- Bi2Ti4O11 [C2/c]: r2SCAN meta-GGA pressure derivative of the band gap -1.8 meV/GPa, computed derivative of the band gap with respect to ln V 0.22 eV, computed hydrostatic deformation potential of the lowest direct gap (dE/d ln V) -1.13 eV, B 123 GPa